Hg2(H4TeO6)(H6TeO6)·2H2O (P-1); r2SCAN+rVV10; valence-band separation E_v1 − E_v2: 0.36 eV
hexagonal La3RhPt2In3 (P-62m); r²SCAN; average QTAIM charge of La: 1.49 e; average QTAIM charge of Rh: -1.21 e; average QTAIM charge of Pt: -1.62 e; average QTAIM charge of In: -0.01 e
orthorhombic La12GeSi5 (Immm); r²SCAN; plasma energy ħω_p: 1.25 eV; r.m.s. Fermi speed: 1.59 ×10⁵ m/s; λ × ρ_0: 55.3 ×10⁻¹⁶ Ω m²; minimum unscreened plasma frequency: 1.19 eV; maximum plasma frequency: 1.29 eV; ρ_0λ along the best axis: 50.8 ×10⁻¹⁶ Ω m²
monoclinic ErS2 (P21/c); r2SCAN shifted to the HSE06 gap; static refractive index n(0): 2.91; high-frequency dielectric constant ε_∞: 8.46; n at 589 nm: 3.24; long-wavelength birefringence: 0.520; birefringence value (Δn) at λ = 589 nm: 0.849; threshold energy for direct absorption of 1 per micrometer: 2.71 eV
tetragonal SrGaN (P4/nmm); r²SCAN; reflectance at a wavelength of 450 nm: 19 %; reflectance at a wavelength of 550 nm: 25 %; reflectance at a wavelength of 633 nm: 40 %; reflectance at a wavelength of 650 nm: 43 %
hexagonal U3Cu2Sb3 (P63/mmc); r²SCAN; atomic volume: 25.4 A^3/atom
LaPdGaN (P4/nmm); r²SCAN; reflectance at a wavelength of 450 nm: 27 %; reflectance at a wavelength of 550 nm: 28 %; reflectance at a wavelength of 633 nm: 29 %; reflectance at a wavelength of 650 nm: 31 %
triclinic C14H16O5 (P-1); r2SCAN+rVV10 shifted to the HSE06 gap; static refractive index n(0): 1.68; high-frequency dielectric constant ε_∞: 2.82; n at 589 nm: 1.71; long-wavelength birefringence: 0.203; birefringence value (Δn) at λ = 589 nm: 0.233; Abbe number (ν_d): 32